{"compound": "unpassivated silicon (100) in the p(2×2) tilted-dimer structure", "system": "surface Si atom (bonded to 3 Si, and to Mg of the adsorbate; level with the adsorbate-free surface's top heavy atom; one of 2 alike) beside intact adsorbed MgCp2, 0.85 nm⁻² coverage", "method": "HSE06 ΔSCF on r2SCAN+rVV10 geometries", "remark": "its lab check passed, but had no case like this; partly dissociated, with a bond stretched by over 18%", "core-level Si 2p3/2 binding energy (from the vacuum level of the adsorbate-free surface, calibrated to one measured line) [eV]": 103.89, "core-level Si 2p3/2 binding-energy shift (relative to the substrate's own line) [eV]": -0.40}
{"compound": "Pd2Si", "space_group": "P-62m", "system": "free-standing 0.56 nm thick (10-10) film, 7 atomic layers, both faces Pd-terminated and cut 0.34 Å above the next Si layer", "method": "RPBE on rescaled r2SCAN geometries", "density of states at the Fermi level [states/(eV atom)]": 0.289}